Within r2SCAN meta-GGA, Ba₂Cu₂O₃ (space group C2/m, #12) is found to have a volume of 21 Å³/atom.